First-principles data

PBEsol ΔSCF on r2SCAN+rVV10 geometries gives a Hf atom (in Cl3Hf; bonded to 3 Cl, and to 3 F of the surface) of reacted HfCl4 (split into Cl3FHf (with F from the slab, on F) and Cl (on Si)) on Si(100)-(2×1), with one F on each dimer atom (coverage 0.85 per nm²) (remark: not checked against measurements; other products may be lower; less sure for a transition metal in a compound) a core-level Hf 4f7/2 binding-energy shift (relative to Hf bonded to 4 Cl in gaseous HfCl4) of -0.91 eV.

r2SCAN gives a S-on-N substitution in beta-trisilicon tetranitride (space group P6₃/m, hexagonal) (3-fold Si-coordinated N site, mean distance 1.74 Å, total magnetic moment 0 μB for q = -1 and 1 μB for q = -2, metastable configuration for q = -1) (remark: it has rearranged away from the named sites; one charge is never the lowest (negative U); from an extrapolated curve; such barriers missed their lab check, and real ones can be far lower) a classical capture barrier from the configuration-coordinate curves (electron capture at charge -1) of 0.00 eV.

PBE0-D3(BJ) gives the gas-phase reaction Al(hfac)(CH3)2 → Al(hfac)(CH2) + CH4 (hfac: hexafluoroacetylacetonate) (remark: not checked against measurements; a ground state's spin is unsure) a reaction enthalpy at 298 K of 230.1 kJ/mol and a reaction entropy at 298 K and 1 bar of 127 J/(mol K).

r2SCAN+rVV10 predicts that a C atom (in a molecule with no bond to the surface; bonded to N and 2 C; C-N 1.37 Å, C-C 1.40 to 1.41 Å) of intact adsorbed benzotriazole on α-cristobalite SiO2(101) with 4.9 single silanols per nm² (coverage 0.61 per nm²) has a height above the adsorbate-free surface's top heavy atom of 2.0 Å.

DD-RSH-CAM gives a H-on-Se substitution in 2H-tungsten(IV) selenide (remark: this method missed its lab check on levels) an emission width at 300 K (hole capture at charge -1) of 0.16 eV.

r2SCAN predicts that an extra Na atom in fluorosilicate glass (SiOF) with 7% F (charge +1, mean over cells' lowest sites) (remark: the glass is a bond-switching model) has a Bader charge of Na of 0.93 e and a net spin moment of 0 μB.

r2SCAN ΔSCF predicts that an In atom (with a share of the trapped electrons; neighbours O at 2.12, 2.34, 2.34, 2.40 and 2.43 Å; nearest metal In at 2.93 Å; 4.24 Å from the defect) at interstitial H (charge -1; as a hydroxyl; nearest metals Ga at 2.5 Å, In at 2.6 Å, Ga at 2.8 Å, In at 3.2 Å and In at 3.3 Å) in In-Ga-O in the amorphous phase (In:Ga at. ratio 1:1) (remark: not checked against measurements; a learned potential made the glass; metals trap two of the electrons, and in HSE06 such forms are almost never as stable as charge +1; without the cell's charged background, about 0.2 eV higher per unit of positive charge) has a core-level In 3d binding-energy shift (relative to its element's mean in the defect-free film) of -0.35 eV.

r2SCAN+rVV10 gives AlHMe2 adsorbed on TiN(111), with a full layer of NH in the places of the next N (adsorbed as the whole molecule, 1.08 per square nanometre) (remark: an idealized termination; at best metastable, as a reacted form is lower in r2SCAN+rVV10) a net Bader charge on the adsorbate of 0.05 e and a work function change on adsorption of 1.54 eV.

r2SCAN+rVV10 gives the reaction SiH3CH3(g) → SiH2CH3* + H* (dissociative adsorption) at the two atoms of one dimer (bare Si and bare Si) on clean Si(001)-(2×1) with one Sn substituted at the closest like top-layer site that is not bonded to the reaction site (2.36 nm² surface cell) a Si-Si distance at the transition state (a bond that the reaction forms) of 2.80 Å, a H-Si distance at the transition state (a bond that the reaction forms) of 1.60 Å, a Si-H distance at the transition state (a bond that the reaction breaks) of 1.74 Å and a lower bound on the transition state's imaginary frequency of 144 cm-1.

rev-vdW-DF2 on r2SCAN+rVV10 geometries predicts that one Li atom on a free-standing pristine MoS₂ monolayer with the trigonal prismatic 1H structure (remark: the same calculation in r2SCAN+rVV10 missed its lab check) has a binding energy (at its deepest site, against the free atom, positive if bound) of 1.72 eV and an energy relative to the free atom (at the transition state for passing through) of 2.67 eV.

scalar-relativistic Hartree-Fock gives a free pair of neutral osmium and bismuth atoms (lowest electronic state found, relative to the separated-atom limit) (remark: not checked against measurements; lacks spin-orbit coupling, which matters here) an interaction energy (2 Å apart) of 5.861 eV, an interaction energy (2.2 Å apart) of 2.177 eV and an interaction energy (2.4 Å apart) of 0.709 eV.

r2SCAN-D4//ωB97X-D3(BJ) predicts that the gas-phase dissociative ionization e⁻ + In(OiPr)2 → In(OiPr)⁺ + OiPr + 2 e⁻ (remark: not checked against measurements) has a thermochemical threshold energy at 0 K of 9.46 eV.

ωB97M-V/SMD//B3LYP-D4 predicts that the second transition state in the aqueous cleavage of the Si-Si bond of SiH(OSiH3)(SiH3)-SiH3 (a cluster model of silicon's native oxide) by HF (3 further explicit waters, etchant at 1 mol/L, associative path; at this point: Si-Si breaks and 2 H transfers) has a Si-Si Wiberg bond order (bond to the leaving group) of 0.12, an intrinsic atomic orbital charge on the central Si of 1.21 e and an intrinsic atomic orbital charge on the leaving Si of -0.21 e.

a collision-limit estimate on PBE0-D3(BJ) with Lindemann falloff gives the gas-phase reaction CH3NHCCH → CHCNH + CH3 (remark: not checked against measurements) a log10 of an upper bound on the rate constant in s⁻¹ (300 °C, in 100 Pa of N2) of -7.1.

PBEsol ΔSCF on r2SCAN+rVV10 geometries gives a surface O atom (bonded to H and 2 Zn; accepting an H bond from O; 0.2 Å above the adsorbate-free surface's top heavy atom) beside the adsorbed product of the step O-H* + GaMe3 → O-GaMe2* + CH4 on hydroxylated wurtzite ZnO(0001) surface with 5.6 OH per nm² in bridge sites (at a coverage of 0.92/nm²) (remark: its lab check passed, but had no case like this; the slab has an unscreened polarization field; the slab's own field lowers the top's lines by roughly 0.2 eV against the substrate's; the product may have lower forms) a core-level O 1s binding energy (from the vacuum level of the adsorbate-free surface, calibrated to one measured line) of 534.53 eV and a core-level O 1s binding-energy shift (relative to the substrate's own line) of 1.01 eV.

ωB97M-V//ωB97X-D3(BJ) gives gaseous FeF2(CO)4⁺ (sextet, cation of: tetracarbonyldifluoroiron) (remark: a ground state's spin is unsure) an electronic energy of the doublet relative to the sextet of 0.32 eV.

ωB97M-V//ωB97X-D3(BJ) gives the dissociative attachment process e + MoO₂F → O⁻ + MoOF in the gas phase (remark: not checked against measurements) a thermochemical threshold energy at 0 K of 4.62 eV.

HSE06 (partly with r2SCAN force constants) + T-matrix and Boltzmann transport gives Al on Ga's site in beta-Ga2O3 (space group C2/m) (tetrahedral Ga site, neutral, averaged over directions) (remark: the same calculation in r2SCAN missed its lab check) a lattice thermal conductivity at 300 K (1e17 defects/cm³) of 16.2 W/(m K), a lattice thermal conductivity at 300 K (1e18 defects/cm³) of 16.2 W/(m K), a lattice thermal conductivity at 300 K (1e19 defects/cm³) of 16.2 W/(m K), a lattice thermal conductivity at 300 K (1e20 defects/cm³) of 15.7 W/(m K) and a lattice thermal conductivity at 300 K (1e21 defects/cm³) of 12.9 W/(m K).

HSE06 on r2SCAN+rVV10 geometries gives perovskite BaTiO3 with 1 Ba vacancy and 1 O vacancy in 8 formula units (lowest arrangement found, stress-free) (remark: not checked against measurements) an energy relative to 0.875 perovskite BaTiO3 + 0.125 rutile TiO2 of 331.6 meV per formula unit.

r2SCAN-D4//ωB97X-D3(BJ) predicts that gaseous TiF2(OH)⁻ (singlet, anion of: difluoro(hydroxo)titanium) has an electronic energy of the triplet relative to the singlet of 0.12 eV.

r2SCAN predicts that Ru impurity at the Σ9 (221)[11̄0] symmetric tilt grain boundary in body-centered cubic Mo (ground-state interstitial site, Γ = 1/0.89 atoms/nm²) (remark: this method missed its lab check) has a segregation energy from a substitutional site in bulk Mo (negative if bound) of -0.67 eV.

rev-vdW-DF2//r2SCAN+rVV10 predicts that the reaction Ru(dmpd)2 → C14H21Ru* + H* (by C-H scission; Ru(dmpd)2 = bis(2,4-dimethylpentadienyl)ruthenium) on pristine W(110) (1.13 nm² supercell) (remark: r2SCAN+rVV10 missed its lab check on barriers; crowded by its periodic images) has a transition-state energy (relative to the separated reactants) of -4.15 eV.

B3LYP-D4/C-PCM gives Ge–H bond cleavage in GeH₃-H by HF₂⁻ in aqueous solution (1 M etchant, +3 explicit H2O, direct reaction, no adduct formed) (remark: this method missed its lab check; ωB97M-V's barriers for Ge and SiGe are far above those from measured etch rates) a Gibbs energy rise at 25 °C (between the two points that set ωB97M-V's barrier) of 133.1 kJ/mol.

ωB97M-V/SMD//B3LYP-D4 gives the aqueous reaction Si(NH₂)F₂-N(SiH₃)₂ + HF + H₃O⁺ (Si–N cleavage, silicon nitride cluster model) (explicit solvation by 3 extra waters, 1 molar etchant in preassociated form, associative channel) (remark: this method missed its lab check) an electronic energy of the reactant complex relative to the separated reactants of -46.5 kJ/mol, an electronic energy of the first transition state relative to the separated reactants (Si-F forms and H transfer) of -49.7 kJ/mol, an electronic energy of the first intermediate relative to the separated reactants (adduct) of -116.7 kJ/mol, an electronic energy of the second transition state relative to the separated reactants (Si-O forms) of -97.5 kJ/mol, an electronic energy of the second intermediate relative to the separated reactants (adduct) of -126.7 kJ/mol and an electronic energy of the third transition state relative to the separated reactants (H transfer) of -114.1 kJ/mol.